Relaxed structures from a DFT study of the step O-HfBr3* + H2O → O-HfBr2(OH)* + HBr (earlier: HfBr4 binds at O-H and loses Br as HBr) on α-cristobalite SiO2(101) with 4.9 single silanols per nm²

They can include metastable forms, forms that only their symmetry keeps from distorting, and reference structures, such as a clean host or a free molecule. Many lattices were held, and may come from another functional. Learned potentials proposed many of the starting structures, and made any amorphous part.

A slab (2 Br, 16 H, 1 Hf, 65 O and 32 Si atoms), relaxed in r2SCAN+rVV10 with the first 40 atoms held:
116
Lattice="12.8567 0 0 -2.0524 12.6918 0 0 0 21" pbc="T T F"
H 7.08 2.814 4.75
H 3.353 5.987 4.75
H -0.375 9.16 4.75
H 8.755 12.333 4.75
H 1.73 0.184 5.224
H 10.859 3.357 5.224
H 7.132 6.53 5.224
H 3.405 9.703 5.224
O 5.86 1.102 6.082
Si 6.589 2.542 6.105
O 2.133 4.275 6.082
Si 2.862 5.715 6.105
O 11.262 7.448 6.082
Si -0.866 8.888 6.105
O 7.535 10.621 6.082
Si 8.264 12.061 6.105
O 9.266 0.518 6.524
O 5.539 3.691 6.524
O 1.812 6.864 6.524
O 10.942 10.037 6.524
Si 2.254 0.294 6.593
O 0 2.816 6.648
Si 11.383 3.467 6.593
O 9.129 5.989 6.648
Si 7.656 6.64 6.593
O 5.402 9.162 6.648
Si 3.929 9.813 6.593
O 1.675 12.335 6.648
O 2.383 1.84 7.04
O 11.512 5.013 7.04
O 7.785 8.186 7.04
O 4.058 11.358 7.04
Si 5.232 0.017 7.095
Si 1.505 3.19 7.095
Si 10.634 6.363 7.095
Si 6.907 9.536 7.095
O 7.806 2.577 7.164
O 4.078 5.75 7.164
O 0.351 8.923 7.164
O 9.48 12.096 7.164
Si 9.107 1.72 7.603
O 10.408 2.677 7.616
Si 5.379 4.892 7.602
O 6.678 5.851 7.615
Si 1.652 8.062 7.601
O 2.952 9.023 7.616
Si 10.782 11.237 7.606
O -0.775 12.195 7.615
O 5.222 0.672 8.572
O 1.517 3.843 8.568
O 10.648 7.018 8.569
O 6.919 10.177 8.576
O 8.927 1.142 9.103
O 5.198 4.303 9.095
O 1.476 7.45 9.086
O 10.602 10.658 9.104
Si 4.541 0.478 10.021
O 0.056 2.208 10.008
Si 0.84 3.626 10.013
O 9.166 5.395 9.996
Si 9.967 6.801 10.012
O 5.422 8.586 10.043
Si 6.244 9.98 10.021
O 1.692 11.76 10.02
O -0.175 4.843 10.329
O 8.963 8.027 10.334
O 5.251 11.218 10.332
O 3.556 1.705 10.374
Si 9.415 1.393 10.63
Si 5.677 4.551 10.624
Si 1.932 7.703 10.619
Si 11.075 10.888 10.641
O 10.872 0.768 10.905
O 7.14 3.932 10.896
O 5.808 6.132 10.935
O 3.399 7.095 10.924
O 2.062 9.282 10.912
O -0.319 10.266 10.912
O 9.534 2.964 10.966
O -1.658 12.46 10.981
O 5.729 0.5 11.127
Si 12.424 1.146 11.14
O 1.999 3.67 11.137
Si 8.685 4.329 11.128
O 11.126 6.82 11.142
Si 4.947 7.478 11.131
Si 1.235 10.655 11.121
O 7.401 10.002 11.152
Si 5.011 12.362 11.449
Si 3.329 2.834 11.528
Si -0.406 5.956 11.489
Si 8.73 9.138 11.493
O 8.343 0.635 11.588
O 4.611 3.82 11.594
O 0.866 6.955 11.579
O 10.003 10.128 11.591
O -0.196 1.797 12.61
O 8.92 4.981 12.599
O 5.204 8.073 12.637
O 1.609 11.237 12.575
H 9.824 4.932 12.941
O -0.764 5.241 12.905
H 6.131 8.058 12.928
O 8.347 8.418 12.904
O 4.655 11.619 12.884
H 0.696 1.725 12.977
O 2.968 2.179 12.961
H -0.282 4.445 13.154
H 8.844 7.638 13.174
H 5.246 10.922 13.196
H 3.665 1.84 13.548
H 4.129 8.96 13.971
Hf 2.649 11.241 14.206
O 3.726 9.688 14.467
Br 5.326 0.91 14.972
Br 0.818 10.797 15.835

A slab (2 Br, 16 H, 1 Hf, 65 O and 32 Si atoms), relaxed in rev-vdW-DF2 with the first 40 atoms held:
116
Lattice="12.8567 0 0 -2.0524 12.6918 0 0 0 21" pbc="T T F"
H 7.08 2.814 4.75
H 3.353 5.987 4.75
H -0.375 9.16 4.75
H 8.755 12.333 4.75
H 1.73 0.184 5.224
H 10.859 3.357 5.224
H 7.132 6.53 5.224
H 3.405 9.703 5.224
O 5.86 1.102 6.082
Si 6.589 2.542 6.105
O 2.133 4.275 6.082
Si 2.862 5.715 6.105
O 11.262 7.448 6.082
Si -0.866 8.888 6.105
O 7.535 10.621 6.082
Si 8.264 12.061 6.105
O 9.266 0.518 6.524
O 5.539 3.691 6.524
O 1.812 6.864 6.524
O 10.942 10.037 6.524
Si 2.254 0.294 6.593
O 0 2.816 6.648
Si 11.383 3.467 6.593
O 9.129 5.989 6.648
Si 7.656 6.64 6.593
O 5.402 9.162 6.648
Si 3.929 9.813 6.593
O 1.675 12.335 6.648
O 2.383 1.84 7.04
O 11.512 5.013 7.04
O 7.785 8.186 7.04
O 4.058 11.358 7.04
Si 5.232 0.017 7.095
Si 1.505 3.19 7.095
Si 10.634 6.363 7.095
Si 6.907 9.536 7.095
O 7.806 2.577 7.164
O 4.078 5.75 7.164
O 0.351 8.923 7.164
O 9.48 12.096 7.164
Si 9.109 1.716 7.624
O 10.418 2.678 7.647
Si 5.38 4.886 7.624
O 6.688 5.852 7.647
Si 1.653 8.057 7.623
O 2.961 9.023 7.648
Si 10.782 11.233 7.627
O -0.765 12.195 7.647
O 5.227 0.681 8.585
O 1.522 3.852 8.58
O 10.654 7.029 8.58
O 6.917 10.187 8.589
O 8.92 1.127 9.133
O 5.186 4.283 9.124
O 1.464 7.43 9.114
O 10.578 10.644 9.133
Si 4.539 0.473 10.042
O 0.078 2.176 10.027
Si 0.841 3.619 10.033
O 9.18 5.369 10.009
Si 9.966 6.798 10.029
Si 6.238 9.979 10.045
O 1.708 11.731 10.034
O 5.432 8.561 10.067
O -0.207 4.827 10.347
O 8.931 8.015 10.35
O 3.524 1.692 10.396
O 5.218 11.21 10.361
Si 9.437 1.366 10.667
Si 5.696 4.517 10.66
Si 1.949 7.667 10.656
Si 11.088 10.852 10.675
O 10.897 0.706 10.928
O 7.164 3.867 10.914
O 3.419 7.025 10.945
O -0.301 10.19 10.904
O 9.594 2.944 11.019
O 5.863 6.105 10.982
O 2.117 9.253 10.964
O -1.603 12.428 11.041
Si 1.251 10.62 11.148
O 5.723 0.523 11.17
Si 12.452 1.115 11.181
O 2 3.695 11.174
Si 8.709 4.304 11.164
O 11.124 6.843 11.178
Si 4.969 7.446 11.172
O 7.4 10.027 11.19
Si -0.419 5.941 11.528
Si 8.717 9.123 11.533
Si 5.002 12.357 11.5
O 8.359 0.618 11.645
Si 3.319 2.822 11.571
O 0.879 6.924 11.637
O 4.63 3.791 11.652
O 10.018 10.095 11.651
O 8.925 4.981 12.642
O 1.582 11.219 12.619
O -0.184 1.79 12.659
O 5.211 8.048 12.691
O -0.806 5.212 12.948
O 8.302 8.385 12.944
O 4.635 11.627 12.95
H 0.721 1.724 13.029
O 2.929 2.162 13.01
H 9.841 4.932 12.989
H 6.151 8.05 12.979
H -0.349 4.382 13.176
H 8.771 7.566 13.187
H 5.258 10.961 13.298
H 3.626 1.808 13.609
H 4.132 8.935 14.029
Hf 2.59 11.192 14.28
O 3.712 9.659 14.539
Br 5.229 0.862 15.088
Br 0.728 10.687 15.865

A slab (2 Br, 16 H, 1 Hf, 65 O and 32 Si atoms), relaxed in PBEsol with the first 40 atoms held:
116
Lattice="12.8567 0 0 -2.0524 12.6918 0 0 0 21" pbc="T T F"
H 7.08 2.814 4.75
H 3.353 5.987 4.75
H -0.375 9.16 4.75
H 8.755 12.333 4.75
H 1.73 0.184 5.224
H 10.859 3.357 5.224
H 7.132 6.53 5.224
H 3.405 9.703 5.224
O 5.86 1.102 6.082
Si 6.589 2.542 6.105
O 2.133 4.275 6.082
Si 2.862 5.715 6.105
O 11.262 7.448 6.082
Si -0.866 8.888 6.105
O 7.535 10.621 6.082
Si 8.264 12.061 6.105
O 9.266 0.518 6.524
O 5.539 3.691 6.524
O 1.812 6.864 6.524
O 10.942 10.037 6.524
Si 2.254 0.294 6.593
O 0 2.816 6.648
Si 11.383 3.467 6.593
O 9.129 5.989 6.648
Si 7.656 6.64 6.593
O 5.402 9.162 6.648
Si 3.929 9.813 6.593
O 1.675 12.335 6.648
O 2.383 1.84 7.04
O 11.512 5.013 7.04
O 7.785 8.186 7.04
O 4.058 11.358 7.04
Si 5.232 0.017 7.095
Si 1.505 3.19 7.095
Si 10.634 6.363 7.095
Si 6.907 9.536 7.095
O 7.806 2.577 7.164
O 4.078 5.75 7.164
O 0.351 8.923 7.164
O 9.48 12.096 7.164
Si 9.112 1.72 7.619
O 10.416 2.68 7.635
Si 5.382 4.889 7.618
O 6.685 5.854 7.635
Si 1.654 8.059 7.618
O 2.958 9.025 7.637
Si 10.783 11.235 7.625
O -0.766 12.194 7.636
O 5.21 0.66 8.589
O 1.525 3.848 8.575
O 10.664 7.028 8.572
O 6.897 10.177 8.591
O 8.944 1.162 9.139
O 5.21 4.299 9.123
O 1.484 7.44 9.113
O 10.587 10.675 9.14
O 0.088 2.175 10.018
Si 0.845 3.616 10.024
O 9.152 5.394 9.981
Si 9.964 6.803 10.011
Si 4.539 0.482 10.055
O 5.388 8.601 10.09
Si 6.229 9.992 10.053
O 1.693 11.756 10.098
O -0.207 4.819 10.326
O 8.945 8.031 10.313
O 3.539 1.712 10.395
O 5.242 11.24 10.388
Si 9.427 1.424 10.678
Si 5.678 4.557 10.665
Si 1.92 7.682 10.666
Si 11.055 10.879 10.694
O 10.884 0.796 10.988
O 9.555 2.999 11.03
O 7.146 3.945 10.977
O 5.815 6.144 10.97
O 3.39 7.079 11.01
O 2.051 9.265 10.969
O -0.334 10.244 10.955
O -1.665 12.446 11.083
O 5.736 0.554 11.157
Si 12.449 1.163 11.205
O 1.999 3.706 11.16
Si 8.696 4.369 11.172
O 11.115 6.831 11.159
Si 4.943 7.488 11.197
O 7.399 10.018 11.182
Si 1.221 10.64 11.194
Si -0.435 5.923 11.505
Si 8.708 9.107 11.513
Si 5.01 12.397 11.506
O 8.352 0.67 11.644
Si 3.317 2.839 11.562
O 4.612 3.821 11.644
O 0.85 6.914 11.623
O 9.991 10.094 11.65
O 8.978 5.086 12.618
O -0.13 1.875 12.652
O 5.247 8.068 12.71
O 1.576 11.188 12.675
H 9.919 5.045 12.91
O 12.013 5.175 12.906
H 6.208 8.097 12.937
O 8.282 8.319 12.891
H 0.803 1.843 12.966
O 2.906 2.187 12.994
H 8.669 7.431 13.033
O 4.634 11.711 12.967
H -0.456 4.293 13.07
H 5.171 10.966 13.304
H 3.582 1.784 13.594
H 4.275 8.971 13.941
Hf 2.649 11.174 14.283
O 3.872 9.713 14.451
Br 5.103 0.87 15.08
Br 0.937 10.514 15.95
